* CuHfGe in I4/mmm, (110) facet: the study of adsorption in HSE06 (starting from r²SCAN's structures) ΔE_O* (HSE06) -1.00 eV
* SnBeP2 in I-42d, (110) facet: the study of adsorption in HSE06 (starting from r²SCAN's structures) ΔE_O* (HSE06) 0.12 eV, ΔE_S* (HSE06) -0.28 eV, oxygen adsorption energy minus sulfur adsorption energy with the HSE06 hybrid functional 0.41 eV
* Pd4Se in P-421c, (102) surface: the study of adsorption in HSE06 (starting from r²SCAN's structures) ΔE_O* (HSE06) 1.90 eV
* Al2SbP in R3m, (11-20) facet: the study of adsorption in HSE06 (starting from r²SCAN+rVV10's structures) ΔE_O* (HSE06) -0.08 eV
* zinc-blende GaN in F-43m, (110) facet: the study of adsorption in HSE06 (starting from r²SCAN's structures) ΔE_O* (HSE06) 2.68 eV, ΔE_S* (HSE06) -0.10 eV, oxygen adsorption energy minus sulfur adsorption energy with the HSE06 hybrid functional 2.78 eV
* tetragonal WSi2, (110) facet: the study of adsorption in HSE06 (starting from r²SCAN's structures) ΔE_O* (HSE06) -0.661 eV
* ZnCdTe2 in I-42d, (110) facet: the study of adsorption in HSE06 (starting from r²SCAN+rVV10's structures) ΔE_O* (HSE06) 2.13 eV, ΔE_S* (HSE06) 0.79 eV, oxygen adsorption energy minus sulfur adsorption energy with the HSE06 hybrid functional 1.35 eV
* Hf2CoSi2 in C2/m, (20-1) surface: the study of adsorption in HSE06 (starting from r²SCAN's structures) ΔE_O* (HSE06) -1.72 eV
* Cu3SbTe4 in I-42m, (001) facet: the study of adsorption in HSE06 (starting from r²SCAN+rVV10's structures) ΔE_O* (HSE06) 1.98 eV, ΔE_S* (HSE06) 1.13 eV, oxygen adsorption energy minus sulfur adsorption energy with the HSE06 hybrid functional 0.853 eV
* Cu2Ni3La in P6/mmm, (10-10) facet: the study of adsorption in HSE06 (starting from r²SCAN's structures) ΔE_O* (HSE06) -1.90 eV, ΔE_N* (HSE06) -0.89 eV, nitrogen adsorption energy minus oxygen adsorption energy with the HSE06 hybrid functional 1.011 eV
* Hf2CoGe2 in C2/m, (001) surface: the study of adsorption in HSE06 (starting from r²SCAN's structures) ΔE_O* (HSE06) -1.368 eV
* Ti2CN in R-3m, (10-14) surface: the study of adsorption in HSE06 (starting from r²SCAN's structures) ΔE_O* (HSE06) 0.41 eV
* AgCaSb in Pnma, (210) facet: the study of adsorption in HSE06 (starting from r²SCAN's structures) ΔE_O* (HSE06) 0.12 eV, ΔE_S* (HSE06) -0.71 eV, oxygen adsorption energy minus sulfur adsorption energy with the HSE06 hybrid functional 0.83 eV
* PtGeSe in Pca21, (010) surface: the study of adsorption in HSE06 (starting from r²SCAN+rVV10's structures) ΔE_O* (HSE06) 1.99 eV, ΔE_S* (HSE06) 0.88 eV, oxygen adsorption energy minus sulfur adsorption energy with the HSE06 hybrid functional 1.10 eV
* Sn4PbTe5 in I4/mmm, (001) facet: the study of adsorption in HSE06 (starting from r²SCAN+rVV10's structures) ΔE_O* (HSE06) 2.00 eV, ΔE_S* (HSE06) 0.85 eV, oxygen adsorption energy minus sulfur adsorption energy with the HSE06 hybrid functional 1.14 eV
* Zn3BeTe4 in I-42m, (102) surface: the study of adsorption in HSE06 (starting from r²SCAN+rVV10's structures) ΔE_O* (HSE06) 0.91 eV, ΔE_S* (HSE06) 0.50 eV, oxygen adsorption energy minus sulfur adsorption energy with the HSE06 hybrid functional 0.41 eV